According to DFT (r2SCAN), V2Mn in I4/mmm (remark: without LO-TO splitting) has a highest optical phonon frequency at Γ of 370 cm⁻¹.
According to DFT (r2SCAN), trigonal Na2KAt3 in P-3m1, no. 164 (remark: without LO-TO splitting) has a highest optical phonon frequency at Γ of 152 cm⁻¹.
According to PET-MAD-S 1.6+D3(BJ) (machine-learned potential), rhombohedral ordered Sc0.5In0.5N in R3m, no. 160 (remark: without LO-TO splitting) has a highest optical phonon frequency at Γ of 584 cm⁻¹.
At the WC level, tetragonal KMg4SbBi2 in P4/mmm, no. 123 (uniaxially strained by +2.4% along [001]) (remark: without LO-TO splitting) shows a highest optical phonon frequency at Γ of 261 cm⁻¹.